r2SCAN gives a Ga atom (bonded to 4 O; 3.69 Å from the defect) at an O vacancy (charge +2; the missing O was bonded to 1 In, 1 Ga and 2 Zn; nearest metals Zn at 2.4 Å, In at 2.4 Å, Zn at 2.6 Å, Ga at 2.8 Å and Ga at 3.6 Å) in a-In–Ga–Zn–O with cation ratio In:Ga:Zn = 1:1:2 (remark: not checked against measurements; a learned potential made the glass; includes a lasting rearrangement of the glass; without the cell's charged background, about 0.2 eV higher per unit of positive charge; with the core hole its sign may differ) an initial-state Ga 1s binding-energy shift (relative to its element's mean in the defect-free film) of 0.24 eV and an initial-state Ga 1s binding-energy shift (relative to the same atom without the defect) of 0.33 eV.
r2SCAN predicts that a Ga atom (bonded to 4 O; 3.12 Å from the defect) at an O vacancy holding two H (charge 0; as two H on metals; the missing O was bonded to 2 In and 1 Ga; nearest metals Ga at 1.9 Å, In at 2.1 Å, In at 2.2 Å, Ga at 3.6 Å and In at 3.7 Å) in amorphous In-Ga oxide (In:Ga = 1:1) (remark: not checked against measurements; a learned potential made the glass; with the core hole its sign may differ) has an initial-state Ga 1s binding-energy shift (relative to its element's mean in the defect-free film) of -0.30 eV and an initial-state Ga 1s binding-energy shift (relative to the same atom without the defect) of -0.06 eV.
r2SCAN gives a Ga atom (bonded to 4 O; 3.59 Å from the defect) at an O vacancy holding two H (charge +2; as one H on metal and a hydroxyl; the missing O was bonded to 3 In; nearest metals In at 1.8 Å, In at 2.3 Å, In at 2.3 Å, In at 3.2 Å and In at 3.6 Å) in a-In–Ga–Zn–O with cation ratio In:Ga:Zn = 10:1:1 (remark: not checked against measurements; a learned potential made the glass; without the cell's charged background, about 0.2 eV higher per unit of positive charge; with the core hole its sign may differ) an initial-state Ga 1s binding-energy shift (relative to its element's mean in the defect-free film) of -0.12 eV and an initial-state Ga 1s binding-energy shift (relative to the same atom without the defect) of 0.07 eV.
r2SCAN gives a Ga atom (bonded to 4 O; 2.32 Å from the defect) at interstitial H (charge -1; as a hydroxyl; nearest metals Zn at 2.3 Å, Ga at 2.3 Å, In at 2.6 Å, In at 2.8 Å and In at 2.8 Å) in amorphous InGaZnO4 of low density (4.75 g/cm³) (remark: not checked against measurements; a learned potential made the glass; it may ionize in a larger cell; metals trap two of the electrons, and in HSE06 such forms are almost never as stable as charge +1; includes a lasting rearrangement of the glass; without the cell's charged background, about 0.2 eV higher per unit of positive charge; with the core hole its sign may differ) an initial-state Ga 1s binding-energy shift (relative to its element's mean in the defect-free film) of -0.14 eV and an initial-state Ga 1s binding-energy shift (relative to the same atom without the defect) of -0.07 eV.
r2SCAN gives a Ga atom (with a share of the trapped electrons; neighbours O at 1.89, 1.91 and 1.95 Å; nearest metal In at 2.64 Å; 1.43 Å from the defect) at an O vacancy (charge 0; the missing O was bonded to 1 In and 2 Ga; nearest metals Ga at 1.4 Å, In at 1.7 Å, Ga at 2.9 Å, Zn at 3.3 Å and Ga at 3.4 Å) in amorphous In-Ga-Zn oxide (In:Ga:Zn = 1:2:1) (remark: not checked against measurements; a learned potential made the glass; with the core hole its sign may differ) an initial-state Ga 1s binding-energy shift (relative to its element's mean in the defect-free film) of 0.10 eV and an initial-state Ga 1s binding-energy shift (relative to the same atom without the defect) of 0.06 eV.
r2SCAN predicts that a Ga atom (with a share of the trapped electrons; neighbours O at 1.81, 1.91 and 1.96 Å; nearest metal Ga at 2.48 Å; 1.55 Å from the defect) at an O vacancy (charge 0; the missing O was bonded to 4 Ga; nearest metals Ga at 1.5 Å, Ga at 1.8 Å, Ga at 2.3 Å, Ga at 2.3 Å and Ga at 3.4 Å) in amorphous Ga2O3 (remark: not checked against measurements; a learned potential made the glass; with the core hole its sign may differ) has an initial-state Ga 1s binding-energy shift (relative to its element's mean in the defect-free film) of -0.40 eV and an initial-state Ga 1s binding-energy shift (relative to the same atom without the defect) of -0.32 eV.
r2SCAN predicts that a Ga atom (with a share of the trapped electrons; neighbours O at 1.91, 1.99, 2.05 and 2.06 Å; nearest metal Ga at 2.51 Å; 1.42 Å from the defect) at an O vacancy (charge 0; the missing O was bonded to 3 Ga; nearest metals Ga at 1.4 Å, Ga at 1.6 Å, Ga at 2.1 Å, Ga at 2.8 Å and Ga at 3.4 Å) in a-In–Ga–Zn–O with cation ratio In:Ga:Zn = 1:4:1 (remark: not checked against measurements; a learned potential made the glass; with the core hole its sign may differ) has an initial-state Ga 1s binding-energy shift (relative to its element's mean in the defect-free film) of 0.03 eV and an initial-state Ga 1s binding-energy shift (relative to the same atom without the defect) of 0.36 eV.
r2SCAN gives a Ga atom (neighbours O at 1.84, 1.88, 1.95, 1.97 and 2.09 Å; nearest metal Zn at 2.96 Å) in amorphous In-Ga-Zn oxide (In:Ga:Zn = 2:1:2) (defect-free, quenched sample 4) (remark: not checked against measurements; a learned potential made the glass) an initial-state Ga 1s binding-energy shift (relative to its element's mean in the defect-free film) of -0.08 eV.
r2SCAN predicts that a Ga atom (bonded to 4 O; 3.42 Å from the defect) at interstitial H (charge -1; as H on metal; nearest metals Ga at 1.6 Å, Ga at 2.5 Å, Zn at 2.8 Å, Zn at 2.9 Å and Zn at 3.4 Å) in a-In–Ga–Zn–O with cation ratio In:Ga:Zn = 1:3:2 (remark: not checked against measurements; a learned potential made the glass; usually not the lowest form at this charge; includes a lasting rearrangement of the glass; without the cell's charged background, about 0.2 eV higher per unit of positive charge; with the core hole its sign may differ) has an initial-state Ga 1s binding-energy shift (relative to its element's mean in the defect-free film) of -0.05 eV and an initial-state Ga 1s binding-energy shift (relative to the same atom without the defect) of -0.11 eV.
r2SCAN gives a Ga atom (bonded to 5 O; to 4 O without the defect; 3.66 Å from the defect) at interstitial H (charge -1; as H on metal; nearest metals Ga at 1.6 Å, Zn at 1.7 Å, Ga at 2.5 Å, Ga at 3.0 Å and In at 3.0 Å) in amorphous In-Ga-Zn oxide (In:Ga:Zn = 2:3:1) (remark: not checked against measurements; a learned potential made the glass; usually not the lowest form at this charge; includes a lasting rearrangement of the glass; without the cell's charged background, about 0.2 eV higher per unit of positive charge; with the core hole its sign may differ) an initial-state Ga 1s binding-energy shift (relative to its element's mean in the defect-free film) of 0.27 eV and an initial-state Ga 1s binding-energy shift (relative to the same atom without the defect) of 0.08 eV.
r2SCAN gives a Ga atom (bonded to 4 O; 3.99 Å from the defect) at an O vacancy holding one H (charge +1; as H on metal; the missing O was bonded to 2 In and 1 Ga; nearest metals In at 2.1 Å, In at 2.1 Å, Ga at 2.8 Å, Zn at 3.7 Å and Ga at 3.9 Å) in a-In–Ga–Zn–O with cation ratio In:Ga:Zn = 2:1:1 (remark: not checked against measurements; a learned potential made the glass; includes a lasting rearrangement of the glass; without the cell's charged background, about 0.2 eV higher per unit of positive charge; with the core hole its sign may differ) an initial-state Ga 1s binding-energy shift (relative to its element's mean in the defect-free film) of 0.13 eV and an initial-state Ga 1s binding-energy shift (relative to the same atom without the defect) of 0.00 eV.
r2SCAN gives a Ga atom (bonded to 4 O; 3.83 Å from the defect) at an O vacancy (charge 0; the missing O was bonded to 3 Ga; nearest metals Ga at 1.6 Å, Ga at 1.6 Å, Ga at 2.3 Å, Ga at 3.3 Å and Ga at 3.7 Å) in amorphous ternary oxide containing gallium and zinc in a mole ratio of 5 to 1 (remark: not checked against measurements; a learned potential made the glass; with the core hole its sign may differ) an initial-state Ga 1s binding-energy shift (relative to its element's mean in the defect-free film) of -0.17 eV and an initial-state Ga 1s binding-energy shift (relative to the same atom without the defect) of 0.09 eV.
r2SCAN gives a Ga atom (bonded to 5 O; 2.74 Å from the defect) at interstitial H (charge -1; as H on metal; nearest metals Ga at 1.6 Å, In at 1.9 Å, Ga at 2.7 Å, Zn at 3.1 Å and Ga at 3.2 Å) in a-In–Ga–Zn–O with cation ratio In:Ga:Zn = 2:2:1 (remark: not checked against measurements; a learned potential made the glass; usually not the lowest form at this charge; without the cell's charged background, about 0.2 eV higher per unit of positive charge; with the core hole its sign may differ) an initial-state Ga 1s binding-energy shift (relative to its element's mean in the defect-free film) of -0.47 eV and an initial-state Ga 1s binding-energy shift (relative to the same atom without the defect) of -0.08 eV.
r2SCAN gives a Ga atom (bonded to 4 O; 2.42 Å from the defect) at interstitial H (charge -1; as a hydroxyl; nearest metals Ga at 2.4 Å, Zn at 2.6 Å, In at 2.7 Å, In at 2.7 Å and Zn at 3.0 Å) in a-In–Ga–Zn–O with cation ratio In:Ga:Zn = 1:3:6 (remark: not checked against measurements; a learned potential made the glass; metals trap two of the electrons, and in HSE06 such forms are almost never as stable as charge +1; without the cell's charged background, about 0.2 eV higher per unit of positive charge; with the core hole its sign may differ) an initial-state Ga 1s binding-energy shift (relative to its element's mean in the defect-free film) of -0.05 eV and an initial-state Ga 1s binding-energy shift (relative to the same atom without the defect) of 0.44 eV.
r2SCAN gives a Ga atom (bonded to 4 O; 3.81 Å from the defect) at interstitial H (charge -1; as a hydroxyl; nearest metals Zn at 2.3 Å, Zn at 2.5 Å, In at 2.5 Å, In at 2.8 Å and Ga at 3.0 Å) in a-In–Ga–Zn–O with cation ratio In:Ga:Zn = 3:1:1 (remark: not checked against measurements; a learned potential made the glass; metals trap two of the electrons, and in HSE06 such forms are almost never as stable as charge +1; includes a lasting rearrangement of the glass; without the cell's charged background, about 0.2 eV higher per unit of positive charge; with the core hole its sign may differ) an initial-state Ga 1s binding-energy shift (relative to its element's mean in the defect-free film) of -0.01 eV and an initial-state Ga 1s binding-energy shift (relative to the same atom without the defect) of 0.01 eV.
r2SCAN predicts that a Ga atom (bonded to 4 O; 3.30 Å from the defect) at an O vacancy holding one H (charge -1; as H on metal; the missing O was bonded to 2 In and 2 Ga; nearest metals Ga at 2.0 Å, In at 2.2 Å, In at 2.4 Å, Ga at 2.5 Å and Ga at 3.3 Å) in amorphous ternary oxide containing indium and gallium in a mole ratio of 3 to 1 (remark: not checked against measurements; a learned potential made the glass; it may ionize in a larger cell; metals trap two of the electrons, and in HSE06 such forms are almost never as stable as charge +1; includes a lasting rearrangement of the glass; without the cell's charged background, about 0.2 eV higher per unit of positive charge; with the core hole its sign may differ) has an initial-state Ga 1s binding-energy shift (relative to its element's mean in the defect-free film) of 0.10 eV and an initial-state Ga 1s binding-energy shift (relative to the same atom without the defect) of 0.10 eV.